First-principles data

stannite-type HgCu₂GeS₄, ε_biax = -0.5% in the (110) plane; r2SCAN+SOC; strain-induced change in total energy: 0.429 meV/atom; average in-plane normal stress (+ tensile, − compressive): -0.693 GPa
TiZn2Si (P4/mmm); PBEsol; D(E) averaged from about 0.2 eV below to about 0.2 eV above EF: 0.302 states/eV per atom; mean Fermi velocity ⟨vF⟩: 6.231 10⁵ m/s; arithmetic mean of the Voigt and Reuss shear moduli: 81.59 GPa; Young's modulus E in the Hill approximation: 202.5 GPa; elastic stiffness constant C11: 239.2 GPa; elastic stiffness constant C12: 85.05 GPa
tetragonal CuY₂La (P4mm); HSE06; bulk modulus: 43 GPa
zinc-blende Si₀.₅Ge₀.₅, uniaxial strain ∥ [001]: +2.4%; LDA; atomic volume: 21 Å³/atom
orthorhombic AgCo₂Zr₂ (Immm); HSEsol; magnetic moment: 0.2 Bohr magnetons per atom
tetragonal HfScN₂ (P4/mmm); HSE12s+SOC; D(E) averaged from about 0.2 eV below to about 0.2 eV above EF: 0.174 states/eV per atom; mean Fermi velocity ⟨vF⟩: 10.93 10⁵ m/s
wurtzite SiC, +3% shear, axes [1-100] and [0001]; PBEsol; softest optical mode frequency at q = 0 (negative if unstable): 253.1 cm^-1; average κL at 300 K: 482.0 W/(m·K); κph(300 K) perpendicular to the c axis: 504.1 W/(m·K); lattice thermal conductivity κL along c at 300 K: 437.8 W/(m·K); average κL at 300 K (isotopically pure): 544.8 W/(m·K) [experiment: unstrained SiC (6H, P63mc): thermal conductivity = 273 W/(m K) (single crystal, along c, 300 K, semi-insulating); unstrained SiC (phase not stated): thermal conductivity = 4.9 W/(cm K) (300 K); unstrained SiC (α, P63mc): thermal conductivity = 490 W/(m K) (in the basal plane)]
3R-NbSe₂; LDA; D(E) averaged from about 0.2 eV below to about 0.2 eV above EF: 0.877 states/eV per atom; mean Fermi velocity ⟨vF⟩: 2.669 10⁵ m/s
tetragonal Pd₃TaSi₂ (P4/mmm); HSE06; D(E) averaged from about 0.4 eV below to about 0.4 eV above EF: 0.492 states/eV per atom
Mo4C3 (R3m); PBEsol; elastic stiffness constant C33: 523.6 GPa; elastic stiffness constant C44: 106.8 GPa; νH: 0.321; speed of sound (longitudinal, polycrystalline): 7.413 km/s; aggregate shear-wave velocity VS: 3.806 km/s; θD from elastic constants: 570.7 K
monoclinic Nb₂TaS₆ (Cm); r2SCAN+D3(BJ); D(E) averaged from about 0.4 eV below to about 0.4 eV above EF: 0.670 states/eV per atom; highest Γ-point phonon frequency of the simulation cell: 399.1 cm^-1; formation energy referenced to the R3m phases of TaS₂ and NbS₂: -1.031 meV/atom
RhSbSe (P213); HSE06; enthalpy of formation: -0.8 eV/atom
rhombohedral MoW₄Ta₂ (R-3m); r2SCAN; phonon contribution to the basal-plane electrical resistivity at 300 K: 4.685 micro-ohm cm; phonon-limited electrical resistivity ρc at 300 K: 6.152 micro-ohm cm; electron-phonon mass enhancement parameter λ: 0.188; conduction-electron mean free path at 300 K: 23.02 nm
monoclinic In₂SnAu (Pm); SevenNet-0 (machine-learned potential); softest optical mode frequency at q = 0 (negative if unstable): 29.92 cm^-1
tetragonal ordered Ba₀.₇₅Ca₀.₂₅Se (P4/mmm); PBEsol; hole conductivity effective mass (directional harmonic mean): 0.452 m_e; arithmetic mean of the Voigt and Reuss shear moduli: 24.03 GPa; Young's modulus E in the Hill approximation: 60.52 GPa; elastic stiffness constant C11: 71.73 GPa; elastic stiffness constant C12: 39.13 GPa
monoclinic CoFe₂Rh₆Zr₃ (C2/m); BEEF-vdW (remark: not the ground state; doubtful); atomic volume: 15 Å³/atom
monoclinic Ti₄PbO₉ (C2), keeping the PbGe₄O₉ lattice; HSE06 (remark: without LO-TO splitting); highest phonon wavenumber at q = 0 (without LO–TO splitting): 922 cm^-1
ZrNiGe2 (P4/nmm); HSE06; enthalpy of formation: -0.6 eV/atom
rhombohedral HfSnO₃ (R3m); SevenNet-l3i5 (machine-learned potential); atomic volume: 15 Å³/atom
orthorhombic Pt₅Os (Cmmm); r2SCAN (remark: without LO-TO splitting); highest phonon wavenumber at q = 0 (without LO–TO splitting): 188 cm^-1
Ta2V3 (Fmmm), at 4 GPa; GAM; D(E) averaged from about 0.2 eV below to about 0.2 eV above EF: 1.523 states/eV per atom
hexagonal PCl₃ (P6₃), external pressure of 0.5 GPa; HSE06+D3; (V − V0)/V0: -9.247 %
orthorhombic GaHg₂AgSe₂S₂ (Fmm2); optPBE-vdW; atomic volume: 27 Å³/atom
monoclinic BiMgS₂I (C2/m); HSE06; electron effective mass m*: 0.37 m_e